Within transition-state theory on PBEsol, a single Co adatom on one layer of pseudomorphic Co on Ru(0001) (remark: not checked against measurements; it's partly embedded in the top layer; the added element's arrangement is assumed; the prefactor is assumed, and may be tenfold off) is found to have an adatom-surface atom exchange rate per path at 25 °C of 420000 s⁻¹, an adatom-surface atom exchange rate per path at 100 °C of 1.1e+07 s⁻¹, an adatom-surface atom exchange rate per path at 250 °C of 4.5e+08 s⁻¹ and an adatom-surface atom exchange rate per path at 400 °C of 3.5e+09 s⁻¹. Within DD-PBE0 on HSE06 geometries, the (V_C + Be_C) complex in C in Fd-3m, no. 227 (charge +1, spin 1/2, about Cs symmetry, nucleus: C with 4 C at 1.54 to 1.57 Å, 2.44 Å from the atom with the most spin) (remark: may not be the lowest state of this charge) is found to have an isotropic ¹³C hyperfine coupling constant of 11.4 MHz, a ¹³C anisotropic hyperfine parameter b (A∥ = a + 2b) of 2.50 MHz and a spin-up minus spin-down electron count in the atom's Voronoi cell of 0.019 electrons. A surface Ta atom (bonded to 10 Ta, and to O and Ru of the adsorbate; 0.1 Å above the adsorbate-free surface's top heavy atom) beside reacted RuO4 (split into ORu (on Ta) and 3 × O (on Ta)) on bare Ta(110) (coverage 0.81 per nm²) was studied in r2SCAN ΔSCF on r2SCAN+rVV10 geometries (remark: its lab check passed, but had no case like this; other products may be lower), where its Ta 4f7/2 core-level binding energy (CLBE, Fermi-level reference, aligned to one measured peak) equals 22.46 eV, its Ta 4f7/2 chemical shift referenced to the substrate's own Ta 4f7/2 line equals 0.89 eV, its ΔBE_initial(Ta 4f7/2) vs. substrate peak equals 0.90 eV and its Ta 4f7/2 core-level shift from the substrate line (final-state part only) equals -0.01 eV. Within DFT-r2SCAN, an O atom (bonded to 3 Ga; 2.89 Å from the defect) at interstitial H (charge -1; as a hydroxyl; nearest metals Zn at 2.4 Å, Ga at 2.4 Å, Ga at 2.4 Å, Ga at 2.5 Å and Ga at 2.7 Å) in amorphous 1:4:1 indium-gallium-zinc oxide (remark: such values missed their lab check; a learned potential made the glass; metals trap two of the electrons, and in HSE06 such forms are almost never as stable as charge +1; includes a lasting rearrangement of the glass) is found to have an oxygen-17 quadrupolar coupling C_Q of 5.40 MHz and a quadrupolar asymmetry of 0.76. Within DFT-r2SCAN, an In atom (bonded to 5 O; to 6 O without the defect; 2.31 Å from the defect) at an O vacancy (charge 0; the missing O was bonded to 4 In; nearest metals In at 1.7 Å, In at 1.9 Å, In at 2.3 Å, In at 2.4 Å and Ga at 3.5 Å) in amorphous In-Ga oxide (In:Ga = 2:1) (remark: such values missed their lab check, which had only other elements; a learned potential made the glass; it may ionize in a larger cell) is found to have a quadrupole coupling constant C_Q of ¹¹⁵In of 185 MHz and a quadrupolar asymmetry of 0.21. the H-transfer step from adsorbed PtHF5 to the Pt(111) surface, PtHF5* → PtF5* + H* was studied in harmonic transition-state theory on optB88-vdW//rev-vdW-DF2 (remark: the same calculation in rev-vdW-DF2 missed its lab check on barriers; the path may rise further; only an estimate, as no saddle converged; further bonds break past the saddle), where its lg(k_fwd/s⁻¹) at 200 °C equals 1.3, its lg(k_fwd/s⁻¹) at 300 °C equals 3.3, its lg(k_fwd/s⁻¹) at 400 °C equals 4.6 and its log10 of the backward rate constant in site⁻¹ s⁻¹ at 300 °C and unit coverages equals 1.5. Within DFT-HSE06, Ge on Si's site next to a vacancy of Si in 4H-SiC in P63mc (on the hexagonal site of Si and the hexagonal site of Si, net spin 2 μB at charge 0 and 3 μB at charge -1, in a metastable form at charge 0) (remark: the same atoms are lower as another defect; may be a broken-symmetry spin state; the pair isn't bound at some charges) is found to have a (0/−1) CTL above the VBM of 1.26 eV and a (0/−1) CTL below the CBM of 1.88 eV. Within LAK on r2SCAN geometries, an O atom (bonded to 4 Zn; 3.15 Å from the defect) at an O vacancy (charge +2; the missing O was bonded to 4 Zn; nearest metals Zn at 2.1 Å, Zn at 2.4 Å, Zn at 2.5 Å, Zn at 3.1 Å and Zn at 3.2 Å) in amorphous In-Zn oxide (In:Zn = 1:5) (remark: such values missed their lab check; a learned potential made the glass; includes a lasting rearrangement of the glass) is found to have an oxygen-17 quadrupolar coupling C_Q of 2.23 MHz. Within LAK on r2SCAN geometries, an O atom (bonded to 2 In and 1 Zn; 3.46 Å from the defect) at an O vacancy holding two H (charge +2; as one H on metal and a hydroxyl; the missing O was bonded to 3 In and 1 Zn; nearest metals Zn at 1.7 Å, In at 2.0 Å, In at 2.6 Å, In at 3.0 Å and In at 3.6 Å) in amorphous In-Zn oxide (In:Zn = 1:3) (remark: such values missed their lab check; a learned potential made the glass) is found to have an oxygen-17 quadrupolar coupling C_Q of 4.28 MHz. Within PW6B95-D3(BJ)//ωB97X-D3(BJ), the gas-phase formation of Zn(SiCl3)Cl and SiCl4 from ZnCl2 and Si2Cl6 by silylation (remark: not checked against measurements) is found to have an enthalpy barrier at 298 K with respect to the free reactants on the singlet potential energy surface of 130.0 kJ mol⁻¹. gaseous Ta(CH2Ph)Cl4 (name: (benzyl)tetrachlorotantalum) was studied in G0W0@ωB97X-D3(BJ)//ωB97X-D3(BJ) (remark: not checked against measurements), where its ionization energy of occupied level 7, counted from the highest, degenerate levels grouped equals 11.7 eV, its ionization energy of occupied level 8, counted from the highest, degenerate levels grouped equals 12.0 eV, its ionization energy of occupied level 9, counted from the highest, degenerate levels grouped equals 12.1 eV, its ionization energy of occupied level 10, counted from the highest, degenerate levels grouped equals 12.5 eV, its ionization energy of occupied level 11, counted from the highest, degenerate levels grouped equals 12.9 eV and its ionization energy of occupied level 12, counted from the highest, degenerate levels grouped equals 13.0 eV. A Zn atom (bonded to 4 O; 3.40 Å from the defect) at an O vacancy holding one H (charge -1; as H on metal; the missing O was bonded to 3 In and 1 Zn; nearest metals In at 2.2 Å, In at 2.2 Å, Zn at 2.3 Å, In at 2.3 Å and In at 3.1 Å) in amorphous In-Zn-O with In:Zn = 1:2 was studied in DFT-r2SCAN (remark: such values missed their lab check; a learned potential made the glass; it may ionize in a larger cell; metals trap two of the electrons, and in HSE06 such forms are almost never as stable as charge +1; the sign means little, as η is near 1), where its ⁶⁷Zn quadrupolar coupling constant C_Q equals -16.1 MHz and its quadrupolar asymmetry equals 0.97.